Calculated properties

Task: estimate the DD-PBE0 on HSE06 geometries result for substitutional Sb complexed with substitutional Au in Si (charge 0, spin 1, about C3v symmetry, nucleus: Si with 4 Si at 2.36 Å, 7.69 Å from the atom with the most spin, mean of 6 alike) (remark: the ground state is unsure; the isotropic part lacks core polarization).
Answer: A$_{iso}$(²⁹Si) -3.67 MHz and anisotropic part b of the silicon-29 hyperfine interaction (where A∥ = a + 2b) -1.02 MHz